Simulation summary

Li₂TaNbO₆ (R3, no. 146); WC; E_f: -2.9 eV/atom